Computed values

| compound | symmetry | system | functional | remark | result |
|---|---|---|---|---|---|
| amorphous InGaZnO_x (In/Ga/Zn molar ratio 4/1/1) | - | nearest metal to an H on metal at an O vacancy holding one H (charge +1) | LAK ΔSCF on r2SCAN geometries | not checked against measurements; a learned potential made the glass; some sites include a lasting rearrangement of the glass | scatter (1σ) of the core-level In 3d binding-energy shift (over 8 sites where that is In) 0.20 eV |
| β-Ga2O3(010) slab in vacuum (7 cation layers, bulk space group C2/m) | - | hkl relative to a 12.2 Å × 3.0 Å × 5.8 Å cell, unpassivated | r2SCAN+rVV10 | not checked against measurements; it may have no barrier to the lower form; only metastable | surface stress along the cell's 5.81 Å edge (positive if tensile) -1.41 N/m; surface stress perpendicular to the cell's 5.81 Å edge (positive if tensile) 1.19 N/m; magnitude of the shear surface stress along the cell's 5.81 Å edge 0.18 N/m |
| SiH2I2 adsorbed on bare CoSi2(111), ending in a Si-Co-Si trilayer | - | coverage 0.91 per nm², reacted: split into SiH2 (on Co and Si) and 2 × I (on Co and Si), 2 I-Si bonds opened | r2SCAN+rVV10 | not checked against measurements; other products may be lower | reactive adsorption energy from the gas (negative if exothermic) -2.81 eV |
| trigonal silicon dioxide (SiO2) | P3_121 | α-quartz-type, [2-1-10] compressive loading, uniaxial stress conditions | r2SCAN | - | Young's modulus (at small strain) 75 GPa |
| OSG (SiCOH) with one methyl group per three Si atoms (modeled as Si30C10O55H30) | - | one HCl molecule, static geometry at the minimum-energy site of one simulation cell, centre 2.72 Å from the closest atom of the guest-free glass, closest contact H···O = 1.79 Å | r2SCAN+rVV10 | the glass is a bond-switching model | Bader charge of the molecule -0.03 e; bond length in the molecule 1.305 Å; largest displacement of an atom of the glass 0.21 Å; strain energy of the glass 0.03 eV |
| cubic ruthenium monoaluminide (RuAl) | Pm-3m | nickel-on-ruthenium substitution (Ni_Ru) | PBEsol | not checked against measurements | formation energy relative to that of Ni's most stable site (extreme Ru-rich limit, where a native defect costs no energy) 0.03 eV; formation energy relative to that of Ni's most stable site (extreme Al-rich limit, where a native defect costs no energy) 0.00 eV; formation energy relative to that of Ni's most stable site (chemical potentials midway between their two extremes) 0.00 eV |
| gas-phase dissociative electron attachment e⁻ + HfCpMe2 → HfCpMe + CH3⁻ | - | - | B2GP-PLYP-D3(BJ)//ωB97X-D3(BJ) | not checked against measurements | thermochemical threshold energy at 0 K 3.18 eV |
| H/Si(100)-(2×1) (1 ML, one H per dimer atom) | - | Cl atom (bonded to Si of the surface) of reacted SOCl2 (split into ClOS (on Si) and Cl (on Si)), adsorbate coverage of 0.85 per nm² | r2SCAN ΔSCF on r2SCAN+rVV10 geometries | not checked against measurements; other products may be lower | core-level Cl 2p3/2 binding-energy shift (relative to Cl bonded to S in gaseous SOCl2) -2.43 eV; initial-state part of the Cl 2p3/2 shift (relative to Cl bonded to S in gaseous SOCl2) -0.88 eV; final-state (screening) part of the Cl 2p3/2 shift (relative to Cl bonded to S in gaseous SOCl2) -1.55 eV |
| gallium(III) phosphide (GaP) | - | zinc interstitial defect (Zn_i), net charge +2 e | r2SCAN | - | distance from Zn to P (the 4 nearest P) 2.40 Å; stretching force constant between Zn and P (the 4 nearest P) 3.6 eV/Å²; distance from Zn to Ga (the 6 nearest Ga) 2.85 Å; stretching force constant between Zn and Ga (the 6 nearest Ga) 1.8 eV/Å² |
| reaction Ti(CH3CH(CH3)O)4(g) + 5/2 [AlH(CH3)2]2(g) → TiAl(s) + 4 Al(CH3CH(CH3)O)(CH3)2(g) + 3/2 H2(g) + 2 CH4(g) | - | - | optB88-vdW//rev-vdW-DF2 | this method missed its lab check, putting depositions too far uphill | electronic reaction energy 0.62 eV; reaction free energy with each gas at 1 bar (200 °C) -2.07 eV; reaction free energy with each gas at 1 bar (300 °C) -2.63 eV; reaction free energy with each gas at 1 bar (400 °C) -3.18 eV |
| a-InGaZnO4 (low density, 5.24 g/cc) | - | Zn atom (bonded to 4 O; to 5 O without the defect; 3.90 Å from the defect) at an O vacancy holding two H (charge +2; as one H on metal and a hydroxyl; the missing O was bonded to 2 Ga and 1 Zn; nearest metals Ga at 1.9 Å, Ga at 1.9 Å, Zn at 2.6 Å, In at 3.6 Å and Ga at 3.8 Å) | HSE06 on r2SCAN geometries | such values missed their lab check; a learned potential made the glass | quadrupole coupling C_Q of ⁶⁷Zn 23.8 MHz |
| amorphous InGaZnO_x (In/Ga/Zn molar ratio 4/2/3) | - | In atom (bonded to 6 O at 2.08 to 2.40 Å) (the higher in coupling of 2 such), non-defective cell, melt-quench realization 2 | r2SCAN | such values missed their lab check, which had only other elements; a learned potential made the glass | quadrupole coupling C_Q of ¹¹⁵In 277 MHz; field-gradient asymmetry η 0.65 |
| surface reaction CH3CH(CH3)CH3(a) → CH3C(CH3)CH3(a) + H(a) on the N termination of ε-TaN(10-11) | - | - | RPBE//rev-vdW-DF2 | not checked against measurements | reaction energy (each species adsorbed separately) -0.01 eV |
| unsupported (101) nanosheet comprising 8 cationic layers of orthorhombic Pca21-Hf0.5Zr0.5O2 | - | polarization along c, alternating Hf/Zr cation planes, biaxially strained by +1.5%, bare surfaces | one-shot HSE06 on r2SCAN+rVV10 orbitals and geometries | this method missed its lab check; it may have no barrier to the lower form; only metastable; the k-mesh can miss a band edge | ionisation energy (from the bulk band edge, polarization's positive face) 6.45 eV; ionisation energy (from the bulk band edge, polarization's negative face) 8.09 eV |
| a-CaMgSi2O6 | - | reaction Si-O + H2O → Si-OH + H-O of one molecule with one Si-O bond, at one 1.91 Å bond selected for low product energy, attacked Si coordinated by 5 O, leaving O by 2 Si and 1 Mg, its other bonds at 93° and 138° to the breaking bond | r2SCAN+rVV10 | this method missed its lab check on reaction energies; a learned potential made the glass; other bonds change too; the search is unsure in glasses with a metal | free energy of reaction (each gas at 1 bar, 25 °C) -0.52 eV; free energy of reaction (each gas at 1 bar, 400 °C) 0.15 eV; free energy of reaction (each gas at 1 bar, 900 °C) 1.01 eV |
| amorphous In-Zn oxide (In:Zn = 1:2) | - | Zn atom (neighbours O at 1.95, 1.97, 2.02 and 2.03 Å; H at 1.68 Å; nearest metal Zn at 2.84 Å; 1.68 Å from the defect) at interstitial H (charge 0; as H on metal; nearest metals Zn at 1.7 Å, In at 2.4 Å, Zn at 2.8 Å, In at 2.9 Å and Zn at 3.1 Å) | r2SCAN | a learned potential made the glass; the structure isn't a minimum in HSE06; this form is never the stable one in HSE06 | net s spin on the atom (in its PAW sphere) -0.015 electrons; net p spin on the atom (in its PAW sphere) -0.006 electrons; net d spin on the atom (in its PAW sphere) 0.112 electrons |
| an O vacancy near the interface of SiO2 on the polar faces of GaN | - | 5.8 Å into the amorphous SiO2 from interface 1, the Ga face, (0001), of GaN against SiO2, at a site bonded to 2 Si | HSE06 | one site in one model; not converged with the cell's size; this method missed its lab check | transition level above valence band of GaN (+2/0) 2.35 eV; transition level below conduction band of GaN (+2/0) 0.86 eV; transition level above valence band of amorphous SiO2 (+2/0) 3.41 eV; transition level below conduction band of amorphous SiO2 (+2/0) 4.06 eV |
| (0001) surface of β-Si3N4 bearing 6.0 NH2 and 6.0 NH per square nanometer | - | band of the antisymmetric N-H stretch of NH2 bonded to Hf (one mode per cell) at the reacting site after the step N-HfCl3* + NH3 → N-HfCl2(NH2)* + HCl (earlier: HfCl4 binds at N-H and loses Cl as HCl), 1.5 nm² supercell | PBEsol | not checked against measurements; the product may have lower forms | infrared intensity (per cell, field normal to the surface) 0.2 km/mol |
| orthorhombic disilicon dinitride oxide (Si2ON2) | Cmc2_1 | cobalt-on-silicon substitution (Co_Si) | r2SCAN with HSE06 band edges | this method missed its lab check on levels | zero phonon line (hole capture at charge -2) 3.91 eV; relaxation energy (hole capture at charge -2) 0.67 eV; mean phonon energy (hole capture at charge -2) 107 meV; lower bound on the Huang Rhys factor (hole capture at charge -2) 6.2; classical barrier to nonradiative capture (hole capture at charge -2) 3.96 eV; emission width at 300 K (hole capture at charge -2) 0.64 eV |
| 4H-carborundum | - | osmium-on-silicon substitution (Os_Si), h configuration on the Si sublattice, M(q = 0) = 0 μ_B, M(q = -1) = 1 μ_B | r2SCAN | this method missed its lab check | transition level above valence band (0/-1) 2.43 eV; transition level below conduction band (0/-1) 0.18 eV |
| vanadium on W's site beside O on Se's site in free-standing monolayer 2H-WSe2 | - | - | r2SCAN+rVV10 | depends on the cell's size; the carrier is lower when delocalised; such values missed their lab check | transition level above valence band (+1/0) -0.32 eV; transition level below conduction band (+1/0) 2.02 eV; transition level relative to the vacuum level (+1/0) -5.66 eV |
| gas-phase silylation Ru(C2H5)Cp(CO)2 + SiHCl3 → Ru(SiCl3)Cp(CO)2 + C2H6 | - | - | r2SCAN-D4//ωB97X-D3(BJ) | not checked against measurements; part of the path wasn't followed, so the barrier may be higher | activation enthalpy at 298 K (from separated reactants, singlet path) 140.0 kJ/mol |
| hexagonal ruthenium metal (Ru) | P6_3/mmc | migration of a substitutional Ag impurity atom into a neighboring V_Ru, jump vector (0.33, 0.67, 0.5) in fractional coordinates, jump length 2.64 Å | r2SCAN + a wind-force scattering model | this method missed its lab check; its sign is often wrong in transition metals | electron-wind coefficient K, the wind's effective charge times the resistivity (negative if pushed along the electron flow) (current along the jump) 24 μΩ cm; electron-wind coefficient K, the wind's effective charge times the resistivity (negative if pushed along the electron flow) (current along c) 21 μΩ cm; electron-wind coefficient K, the wind's effective charge times the resistivity (negative if pushed along the electron flow) (current across c) 30 μΩ cm |
| gas-phase reaction SiCl2(NCMe) → SiCl2 + MeCN | - | NCMe: acetonitrile | ωB97M(2)//PBE0-D3(BJ) | not checked against measurements | bond dissociation enthalpy at 298 K 37.6 kJ/mol |
| gaseous MoO(OOSi(OSiH3)3)(OH)Br2 | - | - | ωB97X-D3(BJ) | - | dipole moment 3.69 D |
| gaseous ZnH(SiMe3) | - | name: hydrido(trimethylsilyl)zinc | ωB97M-V//ωB97X-D3(BJ) | the ion is at best metastable | Zn 4s share of the extra electron's orbital in the relaxed anion 20 %; Si 3p share of the extra electron's orbital in the relaxed anion 16 %; H 1s share of the extra electron's orbital in the relaxed anion 7 %; Si 3s share of the extra electron's orbital in the relaxed anion 4 %; share of the extra electron's orbital in the relaxed anion that lies outside the free atoms' occupied shells 48 %; root-mean-square radius of the extra electron's orbital in the relaxed anion 2.6 Å |
| rhombohedral YOF | R-3m | S on F's site | G0W0 from r2SCAN + r2SCAN relaxation energies | an unsure finite-size correction; the host's gap may be too narrow; not converged with the cell's size; not checked against measurements | transition level above valence band (+5/+1) 2.24 eV |
| free pair of neutral ruthenium and tellurium atoms | - | collision: head-on, energy: CM frame, electronic state: lowest found | scalar-relativistic r2SCAN | not checked against measurements | distance of closest approach (at 1000 eV) 0.712 Å; distance of closest approach (at 3000 eV) 0.513 Å |
| aluminium nitride (AlN) | - | carbon interstitial defect (C_i), spin magnetic moments of 1 and 0 μB in charge states -1 and -2, respectively, metastable in charge state -2 | HSE06 | such barriers missed their lab check, and real ones can be far lower | classical capture barrier from the configuration-coordinate curves (electron capture at charge -1) 0.00 eV; Marcus capture barrier (electron capture at charge -1) 0.00 eV |
| bilayer PtSe2 stacked AbC AcB with one layer rotated in plane by 180° | - | compressive normal stress of 2 GPa across the layers, letters run bottom to top, capital letters denote anions | rev-vdW-DF2 | not checked against measurements; sensitive to the choice of valence shells | interlayer spacing between the facing atomic planes 2.597 Å |
| gaseous Si(OtBu) | - | name: (tert-butoxo)silicon | ωB97M-V//ωB97X-D3(BJ) | - | Si 3p share of the orbital emptied by vertical ionization 88 %; O 2p share of the orbital emptied by vertical ionization 5 %; root-mean-square radius of the orbital emptied by vertical ionization 1.8 Å |
| rearranged fluorinated (-111)-oriented monoclinic ZrO2 surface with F, after adsorption of 3.0 × 10¹⁴ HF molecules/cm² | - | surface unit cell of 1.33 nm² | r2SCAN+rVV10 | a rebuilt layer, which a real surface needn't reach | highest occupied level of the slab's upper half (relative to vacuum) -9.37 eV; lowest unoccupied level of the slab's upper half (relative to vacuum) -4.29 eV |